DFT results

Q: What does r2SCAN+rVV10 give for the reaction La-O + H2 → La-H + H-O of one molecule with one La-O bond in vitreous La2O3 (final state of the reaction at one typical site: 2.41 Å bond, attacked La with 7 O neighbors, leaving O with 3 La neighbors, angles to the bond 104° and 122°) (remark: a learned potential made the glass; other bonds change too; the attacked bond doesn't fully break; the product is barely a minimum)?
A: The Bader charge of the attacked La is 2.10 e, the Bader charge of the leaving O is -1.36 e, the Bader charge of the molecule's attacking H is -0.55 e and the Bader charge of the transferred H is 0.46 e.

Q: What does r2SCAN+rVV10 give for the reaction La-O + HBr → La-Br + H-O of one molecule with one La-O bond in vitreous La2Si2O7 (lanthanum–oxygen bond of 2.52 Å taken as representative, attacked lanthanum with 8 O neighbours, leaving oxygen bonded to 1 Si and 3 La at 96°, 113° and 125° to the bond, in the product) (remark: a learned potential made the glass; other bonds change too; the molecule falls apart with no barrier; the attacked bond doesn't fully break)?
A: The Bader charge of the attacked La is 2.23 e, the Bader charge of the leaving O is -1.50 e, the Bader charge of the molecule's Br is -0.68 e and the Bader charge of the transferred H is 0.66 e.

Q: What does r2SCAN+rVV10 give for the reaction La-O + HBr → La-Br + H-O of one molecule with one La-O bond in vitreous LaAlO3 (bond length 2.67 Å (representative site), attacked La bonded to 7 O, leaving O bonded to 1 Al and 3 La, angles to the bond 100°, 102° and 103°, prior to molecule arrival) (remark: a learned potential made the glass)?
A: The Bader charge of the attacked La is 2.15 e and the Bader charge of the leaving O is -1.54 e.